formula	symmetry	system	method	remark	binding energy Eb of one inserted H atom [eV]	lattice volume expansion due to a single hydrogen interstitial [Å^3]
cubic BaSrBi6	Fm-3m	H at an interstitial site	r2SCAN+rVV10	in a cell of 8 atoms	-0.74	7.0